BaBi2Sb [P4/mmm]
functional: r²SCAN+rVV10
optical reflectivity R at 450 nm: 65 %
optical reflectivity R at 550 nm: 73 %
optical reflectivity R at 633 nm: 77 %
optical reflectivity R at 650 nm: 78 %